Mn₃FeB₃C [Pm] was studied in r²SCAN+rVV10 (remark: doubtful: the cell and its end members may not have kept one structure), where its energy of mixing from Mn3FeB4 and Mn3FeC4 in the Pm structure equals 27.88 meV/atom.